{"compound": "intermetallic MnFe3Pt2Ni2", "space_group": "Amm2, #38", "method": "LAK", "DOS near EF (about ±0.4 eV) [states/eV per atom]": 0.508, "spin polarisation in the vicinity of the Fermi level [%]": -50.70, "maximum spin magnetic moment on a single atom [μ_B]": 3.765}
{"compound": "ordered Hf0.25Zr0.25Ti0.5Si", "space_group": "P-1, #2", "system": "m/n superlattice, m = 2, n = 2", "method": "r2SCAN meta-GGA", "DOS near EF (about ±0.4 eV) [states/eV per atom]": 0.329}
{"compound": "KLaRu2O6 (potassium lanthanum ruthenium oxide)", "space_group": "P4/mmm, #123", "method": "DFT (PBE)", "DOS near EF (about ±0.4 eV) [states/eV per atom]": 0.631, "spin polarisation in the vicinity of the Fermi level [%]": 3.93}
{"compound": "ordered Hf0.5Zr0.5C", "space_group": "C2/m, #12", "method": "DFT (PBE)", "DOS near EF (about ±0.4 eV) [states/eV per atom]": 0.154}